Simulation summary

- CaC2-type SrC2: r²SCAN-L formation energy -0.15 eV per atom [observed: formation enthalpy -84.5 kJ/mol (tetragonal, 298 K)]